{"formula": "BaPdH₂", "sg": "P4/mmm, tetragonal", "xc": "r²SCAN", "ρ [g cm⁻³]": 6.41, "E_compound − E_competing phases [meV atom⁻¹]": 36, "crystal binding energy relative to isolated atoms [eV atom⁻¹]": 3.26, "DOS at the Fermi level [per eV per atom]": 0.41}
{"formula": "InSeCl", "sg": "P21/m", "xc": "r2SCAN+rVV10", "ρ [g cm⁻³]": 4.72, "crystal binding energy relative to isolated atoms [eV atom⁻¹]": 3.23, "observed": "InSeCl (CdCl2 type, R-3m): density 4.52 g/cm³ (experimental density, not X-ray)"}
{"formula": "YbPd2Ge2", "sg": "I4/mmm", "xc": "r²SCAN", "ρ [g cm⁻³]": 9.61, "E_compound − E_competing phases [meV atom⁻¹]": -22, "crystal binding energy relative to isolated atoms [eV atom⁻¹]": 4.36, "DOS at the Fermi level [per eV per atom]": 0.82}
{"formula": "TlAgTe", "sg": "Pnma, orthorhombic", "xc": "r2SCAN+rVV10", "ρ [g cm⁻³]": 8.79, "E_compound − E_competing phases [meV atom⁻¹]": -11, "crystal binding energy relative to isolated atoms [eV atom⁻¹]": 2.92}
{"formula": "Sr4OI3Br3", "sg": "P63mc", "xc": "r²SCAN", "ρ [g cm⁻³]": 4.57, "E_compound − E_competing phases [meV atom⁻¹]": 27, "crystal binding energy relative to isolated atoms [eV atom⁻¹]": 3.97}
{"formula": "NaAgTe", "sg": "Pnma", "xc": "r²SCAN", "ρ [g cm⁻³]": 5.67, "crystal binding energy relative to isolated atoms [eV atom⁻¹]": 2.73}
{"formula": "cadmium hafnate", "sg": "R3c, rhombohedral", "xc": "r²SCAN", "ρ [g cm⁻³]": 8.82, "E_compound − E_competing phases [meV atom⁻¹]": 19, "crystal binding energy relative to isolated atoms [eV atom⁻¹]": 5.96}
{"formula": "SnGeCl₂F₂", "sg": "Pc, monoclinic", "xc": "r2SCAN+rVV10", "ρ [g cm⁻³]": 3.85, "E_compound − E_competing phases [meV atom⁻¹]": 21, "crystal binding energy relative to isolated atoms [eV atom⁻¹]": 3.70}
{"formula": "Li2MgSn2", "sg": "I4/mmm", "xc": "r²SCAN", "ρ [g cm⁻³]": 4.47, "E_compound − E_competing phases [meV atom⁻¹]": 92, "crystal binding energy relative to isolated atoms [eV atom⁻¹]": 2.52, "DOS at the Fermi level [per eV per atom]": 0.22}
{"formula": "Li₂MgSnTe₄", "sg": "Pc, monoclinic", "xc": "r2SCAN+rVV10", "ρ [g cm⁻³]": 4.26, "crystal binding energy relative to isolated atoms [eV atom⁻¹]": 3.08}
{"formula": "Na₇Hf₆F₃₁", "sg": "R3̄, rhombohedral", "xc": "r²SCAN", "ρ [g cm⁻³]": 5.96, "E_compound − E_competing phases [meV atom⁻¹]": -11, "crystal binding energy relative to isolated atoms [eV atom⁻¹]": 5.45}
{"formula": "LiBeB₃N₄", "sg": "P6₃/mmc, hexagonal", "xc": "r2SCAN+rVV10", "ρ [g cm⁻³]": 2.12, "crystal binding energy relative to isolated atoms [eV atom⁻¹]": 6.09}